Computed values

Within AM05, RhBiSe (P2_13) (remark: doubtful: it includes the strain energy of another functional's geometry) is found to have a formation energy of -0.4 eV atom⁻¹. Within PBEsol, Sr2TiRuO6 (I4/m) is found to have a formation energy of -2.6 eV atom⁻¹. ordered WTe0.25Se1.75 (Cm) was studied in LDA (remark: doubtful: it includes the strain energy of another functional's geometry), where its formation energy equals -0.5 eV atom⁻¹. Within vdW-DF-cx, RuPtAl2 (P4/mmm) is found to have a formation energy of -0.9 eV atom⁻¹. Within PBEsol, CsMgCuSe2 (Cmme) is found to have a formation energy of -0.9 eV atom⁻¹. Within PBEsol, AgTlTe (P-6m2) is found to have a formation energy of -0.1 eV atom⁻¹. Experiment gives AgTlTe (Pnma) a formation enthalpy of -63.6 kJ/mol (298 K, EMF). Within PET-MAD-S 1.6 (machine-learned potential), CuTaN2 (I41/amd) is found to have a formation energy of -0.7 eV atom⁻¹. ordered Cd0.25Hg0.25Zn0.5Se (P-42m) was studied in r2SCAN+D3(BJ)+SOC, where its formation energy equals -0.6 eV atom⁻¹. Within PBEsol, CoCuIn2 (Imm2) is found to have a formation energy of 0.1 eV atom⁻¹. Hf2NbTe6 (P-31m) was studied in PET-OMat-S (machine-learned potential) (remark: doubtful: it includes the strain energy of another functional's geometry), where its formation energy equals -0.7 eV atom⁻¹. ZnN2 (P6/mmm) was studied in r2SCAN, where its formation energy equals 0.3 eV atom⁻¹. InAl5N4As2 (R3) was studied in PET-OMAD-S (machine-learned potential), where its formation energy equals -0.7 eV atom⁻¹. Within r2SCAN, ordered Mg0.8Hg0.2Se0.2Te0.8 (Imm2) is found to have a formation energy of -0.9 eV atom⁻¹. ilmenite-type MnGeO3 (R-3) was studied in r2SCAN, where its formation energy equals -1.9 eV atom⁻¹. Within r2SCAN, Cs2PdTe2 (Immm) is found to have a formation energy of -1.0 eV atom⁻¹. Cu3SbTe4 (I-42m) was studied in PBEsol, where its formation energy equals 0.0 eV atom⁻¹. Within SG4, La2Ag3In (Cm) is found to have a formation energy of -0.3 eV atom⁻¹. Within LDA, Sc2Hf2O7 (C2/m) (remark: doubtful: it includes the strain energy of another functional's geometry) is found to have a formation energy of -3.7 eV atom⁻¹. ScInPbBr6 (P312) was studied in PBEsol, where its formation energy equals -1.3 eV atom⁻¹. ordered Mg0.75Cd0.25Ge2 (R-3m) was studied in HSE06, where its formation energy equals 0.0 eV atom⁻¹. Within r2SCAN+rVV10, ordered GaAsS0.5Te2.5 (R3m) is found to have a formation energy of -0.1 eV atom⁻¹. Within AM05, CaLi2SiSTe3 (Cm) is found to have a formation energy of -0.9 eV atom⁻¹. Within r2SCAN, PdAu7 (Fm-3m) is found to have a formation energy of 0.0 eV atom⁻¹. InAu2Sb (Pmmm) was studied in SevenNet-l3i5 (machine-learned potential), where its formation energy equals -0.1 eV atom⁻¹. NbTaSnSe6 (P3m1) was studied in rVV10, where its formation energy equals -0.6 eV atom⁻¹. Within PBEsol, ZnCd5Te6 (R3) is found to have a formation energy of -0.4 eV atom⁻¹. ZrWCoSi2 (I-4m2) was studied in BEEF-vdW, where its formation energy equals -0.3 eV atom⁻¹. Within PBEsol, Ba2CoO3 (Immm) is found to have a formation energy of -2.1 eV atom⁻¹. Within vdW-DF-cx, BaCa2Mg (P4/mmm) is found to have a formation energy of 0.0 eV atom⁻¹. Within WC, Al2CO (R-3m) (remark: doubtful: it includes the strain energy of another functional's geometry) is found to have a formation energy of -1.3 eV atom⁻¹. LaAu2Sn2 (P2_1/m) was studied in PET-OMat-S (machine-learned potential), where its formation energy equals -0.7 eV atom⁻¹. ordered CdS0.5Se0.25Te0.25 (R3m) was studied in vdW-DF3-opt2, where its formation energy equals -0.6 eV atom⁻¹.